Computed values

r2SCAN+rVV10 predicts that RuCp2 adsorbed on bare Co(0001) (coverage 1.19 per nm², intact) (remark: partly dissociated, with a bond stretched by over 18%; at best metastable, as a reacted form is lower in r2SCAN+rVV10) has a slab deformation energy of 0.47 eV, an E_def(adsorbate) of 6.10 eV, an interaction energy of the strained adsorbate and surface in the distortion/interaction analysis of -7.68 eV and a non-local dispersion part of the adsorption energy of -1.08 eV.

LAK on r2SCAN geometries predicts that an O atom (bonded to 2 Ga and 1 Zn; to 2 Ga and 2 Zn without the defect; 2.41 Å from the defect) at an O vacancy holding one H (charge -1; as H on metal; the missing O was bonded to 1 Ga and 3 Zn; nearest metals Zn at 1.9 Å, Zn at 2.0 Å, Ga at 2.1 Å, Zn at 2.7 Å and Ga at 2.8 Å) in amorphous In-Ga-Zn oxide (In:Ga:Zn = 1:3:6) (remark: such values missed their lab check; a learned potential made the glass; metals trap two of the electrons, and in HSE06 such forms are almost never as stable as charge +1) has a ¹⁷O quadrupolar coupling constant C_Q of -3.37 MHz.

PBEsol predicts that the band of the rock of CH3 bonded to C (mixed with the twist of CH2 bonded to C and three Mo; the lower in wavenumber of 2 such; one mode per cell) at the reacting site before the step Et* → CH2=CH2* + H* (earlier: Et is adsorbed alone) on bare Mo(110) (1.1 nm² cell) (remark: not checked against measurements) has a per-cell infrared absorption intensity for light polarized normal to the surface of 0.0 km/mol.

HISS predicts that a regular Hf atom (as a self-trapping site) near the interface of HfO2/SiO2 on Si0.75Ge0.25(001) strained to Si (2.8 Å into the amorphous HfO2 from interface 3, the second interface of SiO2 with HfO2, at a site bonded to 5 O, Fermi level at the VBM of Si0.75Ge0.25) (remark: one site in one model; not checked against measurements) has an energy to form charge state 0 from the neutral as-built site of 0.00 eV.

harmonic transition-state theory on RPBE//rev-vdW-DF2 gives the dissociation of adsorbed CH3C(CH3)OH into adsorbed CH3C(CH2)OH and H on W(110) a 200 °C forward rate constant, log10(k/s⁻¹) of 8.5, a 300 °C forward rate constant, log10(k/s⁻¹) of 9.3, a 400 °C forward rate constant, log10(k/s⁻¹) of 9.8 and a log₁₀(k_−1/s⁻¹), reverse step, per site with θ = 1 for each reacting adsorbate, T = 300 °C of 1.3.

r2SCAN+rVV10 gives a shorted capacitor of polar (Pca21) Hf0.5Zr0.5O2 (001) between Ti-ended TiN(111) electrodes (8 cation planes thick, ordered alloy, at +1% biaxial strain, rock-salt TiN strained to fit the film, abrupt single-domain model, polarization counted from cubic fluorite, planes counted from the interface that the polarization points away from) (remark: not checked against measurements) a mean cation Bader charge q_Bader in cation plane 1 of 2.19 e, a mean cation Bader charge q_Bader in cation plane 2 of 2.67 e, a mean cation Bader charge q_Bader in cation plane 3 of 2.67 e, a mean cation Bader charge q_Bader in cation plane 4 of 2.67 e, a mean cation Bader charge q_Bader in cation plane 5 of 2.67 e and a mean cation Bader charge q_Bader in cation plane 6 of 2.67 e.

r2SCAN ΔSCF on r2SCAN+rVV10 geometries predicts that an S atom (in C2H5S; bonded to C, and to 4 Ti of the surface) of reacted EtSH (split into C2H5S (on Ti) and H (on Ti)) on bare Ti(0001) (coverage 0.84 per nm²) (remark: its lab check passed, but had no case like this; other products may be lower) has a S 2p3/2 core-level binding energy relative to E_F (calibrated against one experimental peak) of 162.70 eV.

r2SCAN predicts that the Cu_Ru + C_i defect complex in Ru (No. 194) (96 atoms in the defect-free supercell) (remark: not checked against measurements) has a maximum binding energy among the configurations examined (attraction positive) of 0.205 eV.

LDA + Kubo-Greenwood on PBEsol geometries gives Ni45Al30O25 (amorphous) (melt-quenched, collinear FM starting moments, without lattice vibrations) (remark: the same calculation in PBEsol missed its lab check on glasses; its elements have begun to separate, so it may depend on the cell's size; a learned potential made the glass) a residual resistivity of the parallel spin channel taken alone of 440 micro-ohm cm and a residual resistivity for spin opposite the initial magnetization, that channel alone of 470 micro-ohm cm.

LAK on r2SCAN geometries predicts that BP (F-43m) with Ge on 1.56% of the P sites (6.7×10²⁰ cm⁻³) (periodic array of neutral dopants, at the undoped r2SCAN lattice, no spin-orbit coupling) (remark: the same calculation in HSE06 missed its lab check) has an optical effective mass of the valence-band holes of 0.429 mₑ and an unscreened plasma frequency of 1.47 eV.

r2SCAN gives an O atom (bonded to 2 In and 2 Zn; 3.91 Å from the defect) at interstitial H (charge +1; as a hydroxyl; nearest metals In at 2.6 Å, In at 2.7 Å, In at 3.0 Å, In at 3.1 Å and In at 3.1 Å) in indium zinc oxide (amorphous, 2 In per 1 Zn) (remark: not checked against measurements; a learned potential made the glass; includes a lasting rearrangement of the glass; without the cell's charged background, about 0.2 eV higher per unit of positive charge; with the core hole its sign may differ) an O 1s binding energy shift in the initial-state approximation, relative to the O mean in the pristine film of -0.09 eV and an initial-state contribution to the O 1s binding energy shift, referenced to the same atom with no defect present of -0.11 eV.

r2SCAN+rVV10 gives GaMe3 adsorbed on bare IrO2(110) (coverage 0.83 per nm², intact) (remark: distant slab atoms move, so it may depend on the cell's size; the thin slab distorts; at best metastable, as a reacted form is lower in r2SCAN+rVV10) a slab deformation energy of 0.20 eV, an E_def(adsorbate) of 0.55 eV, an interaction energy of the strained adsorbate and surface in the distortion/interaction analysis of -2.94 eV and a non-local dispersion part of the adsorption energy of -0.50 eV.

RPBE on r2SCAN geometries gives a magnesium-on-tantalum substitution in TaN (No. 189) (lowest-energy inequivalent site) (remark: not checked against measurements; may not be converged with the cell's size) a defect formation energy of dissolved Mg, chemical potentials fixed by bulk Mg and bulk Ta of 0.41 eV.

PBEsol (partly with r2SCAN force constants) + T-matrix and Boltzmann transport gives a boron-on-indium substitution in GaInZnO4 (No. 160) (charge state +3, 1 unpaired e⁻, B relaxed off-site, ordered model, free-carrier scattering excluded, N_d = 1×10²⁰ cm⁻³) (remark: the same calculation in r2SCAN missed its lab check on dopants that give free carriers; leaves out scattering by the defect's spin or reorientation; the real, disordered material conducts heat much less well) a mean inverse phonon lifetime at 0.5 THz from the defect mass difference alone of 0.014 ns⁻¹, a mean inverse phonon lifetime at 1 THz from the defect mass difference alone of 0.20 ns⁻¹, a mean inverse phonon lifetime at 1.5 THz from the defect mass difference alone of 0.96 ns⁻¹, a mean inverse phonon lifetime at 2 THz from the defect mass difference alone of 1.8 ns⁻¹, a mean inverse phonon lifetime at 3 THz from the defect mass difference alone of 12 ns⁻¹ and a mean inverse phonon lifetime at 4 THz from the defect mass difference alone of 29 ns⁻¹.

PBE0-D3(BJ)/SMD//B3LYP-D4 predicts that the aqueous oxidation of the In-Sb bond of InCl2(H2O)-SbH2 (a cluster model of InSb) by H2O2 (3 further explicit waters, etchant at 1 mol/L, multistep oxidation) (remark: this method missed its lab check; the metal has fewer neighbors than in many solids, so may react far more easily than its film; the metal may hold too few waters; ωB97M-V's barriers on metals are below measured ones) has a ΔG‡(25 °C, largest rise from reactants or any earlier minimum) of 108.0 kJ/mol and a log10(k_Eyring/s⁻¹) per bond at 25 °C with 1 mol/L etchant of -6.1.

B2GP-PLYP-D3(BJ)//ωB97X-D3(BJ) gives the gas-phase dissociative electron attachment e⁻ + TeMe(NHtBu) → TeMe⁻ + NHtBu (remark: not checked against measurements) a minimum energy thermochemically required for the reaction at 0 K of 0.43 eV.